Computed values

Q: What does ωB97X-D3(BJ) give for the gas-phase protolysis TaH3Cp2 + CH3SH → TaH2(CH3S)Cp2 + H2?
A: The Ta-S distance (new bond in the first product) is 2.48 Å, the Ta-S Mayer bond order (new bond in the first product) is 1.06, the Hirshfeld charge on the Ta in the first product is 0.33 e, the H-H distance (new bond in the second product) is 0.76 Å and the H-H Mayer bond order (new bond in the second product) is 1.00.